| Formula | Symmetry | Theory | Result |
|---|---|---|---|
| ThH2Br2 | R-3m, #166 | r²SCAN+rVV10 | field gradient Vzz (Th) 33.3 ×10²¹ V/m²; field gradient's asymmetry (Th) 0.00; quadrupole coupling size (Th) 2506 MHz; highest NQR line (Th) 752 MHz; field gradient Vzz (H) -0.54 ×10²¹ V/m²; field gradient's asymmetry (H) 0.00 |
| PtNb2Zr2 | I4/mmm, #139 | r2SCAN meta-GGA | field gradient Vzz (Zr) 1.13 ×10²¹ V/m²; field gradient's asymmetry (Zr) 0.00; quadrupole coupling size (Zr) 4.79 MHz; highest NQR line (Zr) 1.44 MHz; field gradient Vzz (Nb) 6.53 ×10²¹ V/m²; field gradient's asymmetry (Nb) 0.00 |
| GaRh2Ba | R-3m, #166 | r2SCAN meta-GGA | field gradient Vzz (Ga) 15.1 ×10²¹ V/m²; field gradient's asymmetry (Ga) 0.00; quadrupole coupling size (Ga) 62.4 MHz; highest NQR line (Ga) 31.2 MHz |
| C4H8AgBF4S2 | P-1 | r²SCAN+rVV10 | field gradient Vzz (Ag) -17.5 ×10²¹ V/m²; field gradient's asymmetry (Ag) 0.16; field gradient Vzz (B) -0.23 ×10²¹ V/m²; field gradient's asymmetry (B) 0.65; quadrupole coupling size (B) 0.229 MHz; highest NQR line (B) 0.122 MHz |
| C18H10Cl2N4O4 | P-1, #2 | r²SCAN+rVV10 | field gradient Vzz (Cl) 36.0 ×10²¹ V/m²; field gradient's asymmetry (Cl) 0.08; quadrupole coupling size (Cl) 71.0 MHz; highest NQR line (Cl) 35.6 MHz |
| Ga8Mo2W | C2/m, #12 | r2SCAN meta-GGA | field gradient Vzz (W) -23.3 ×10²¹ V/m²; field gradient's asymmetry (W) 0.02; field gradient Vzz (Mo) -7.65 ×10²¹ V/m²; field gradient's asymmetry (Mo) 0.35; quadrupole coupling size (Mo) 4.07 MHz; highest NQR line (Mo) 1.19 MHz |
| ScMn5Al7 | Imm2 | r2SCAN meta-GGA | field gradient Vzz (Sc) 1.23 ×10²¹ V/m²; field gradient's asymmetry (Sc) 0.05; quadrupole coupling size (Sc) 6.53 MHz; highest NQR line (Sc) 1.40 MHz |
| CrMo2W3 | Cmmm, #65 | r2SCAN meta-GGA | field gradient Vzz (Cr) -0.67 ×10²¹ V/m²; field gradient's asymmetry (Cr) 0.02; quadrupole coupling size (Cr) 2.43 MHz; highest NQR line (Cr) 1.21 MHz |
| Ni2Y3 | Cmmm, #65 | r2SCAN meta-GGA | field gradient Vzz (Ni) -3.37 ×10²¹ V/m²; field gradient's asymmetry (Ni) 0.00; quadrupole coupling size (Ni) 13.2 MHz; highest NQR line (Ni) 6.60 MHz |
| PaScSr2O6 | P21/c, #14 | r2SCAN meta-GGA | field gradient Vzz (Sr) -5.00 ×10²¹ V/m²; field gradient's asymmetry (Sr) 0.24; quadrupole coupling size (Sr) 36.8 MHz; highest NQR line (Sr) 6.11 MHz; field gradient Vzz (Sc) 0.57 ×10²¹ V/m²; field gradient's asymmetry (Sc) 0.38 |
| CrFeO2Br2 | Pmm2, #25 | r²SCAN+U+rVV10 | field gradient Vzz (Fe) -3.12 ×10²¹ V/m²; field gradient's asymmetry (Fe) 0.64; field gradient Vzz (Cr) -4.07 ×10²¹ V/m²; field gradient's asymmetry (Cr) 0.15; quadrupole coupling size (Cr) 14.8 MHz; highest NQR line (Cr) 7.41 MHz |
| C10H9ClO3 | P-1, #2 | r²SCAN+rVV10 | field gradient Vzz (Cl) 35.0 ×10²¹ V/m²; field gradient's asymmetry (Cl) 0.02; quadrupole coupling size (Cl) 69.2 MHz; highest NQR line (Cl) 34.6 MHz |